Zr₃GaN (Cmcm)
functional: hybrid DFT (HSE06)
ΔEf: -1.17 eV/atom

CdPtNiZn (I4̄m2)
functional: HSE12
DOS within ~0.2 eV of EF: 0.235 states/eV per atom
Fermi velocity averaged over the Fermi surface: 10.96 10⁵ m/s